Simulation summary

With r2SCAN, we obtain for tetragonal TiPd5Zn4 (space group P4/mmm, No. 123) (remark: metallic, and in good metals electrons carry most of the heat) a Pugh ratio (K/G) of 2.73, a longitudinal elastic wave velocity (vl) of 4.96 km s⁻¹, a transverse elastic wave velocity vt of 2.46 km s⁻¹, a vm of 2.76 km s⁻¹, a θD of 339 K and a κL,min of 0.94 W/m·K.